First-principles data

Calculations on a vanadium dopant on a Ta site in hexagonal perovskite Ta4Ba5O15 (2c lattice site at (0, 0, 0.31) in reduced coordinates) with r2SCAN with HSE06 band edges yield a (2+/3+) level relative to the valence band maximum of 0.83 eV. With HSE06 with spin–orbit coupling, we obtain for n-type carriers in Sn2Be2AsP3 (space group C2) a peak thermoelectric power factor per relaxation time at 300 K of 8.5 ×10¹⁰ W/(m K² s), a peak thermoelectric power factor per relaxation time at 600 K of 33 ×10¹⁰ W/(m K² s) and a peak thermoelectric power factor per relaxation time at 900 K of 71 ×10¹⁰ W/(m K² s).